First-principles data

Within HSE06, LaIrAs in I41md (remark: doubtful: the average over energy may be far from the value at the Fermi level itself, and can even change the other way) is found to have a near-Fermi-level density of states (DOS, window half-width ≈ 0.2 eV) of 0.384 states/eV per atom.

Within GW (G0W0@PBEsol), BaS4Se2Ta2 in Cm is found to have a computed Eg of 1.95 eV.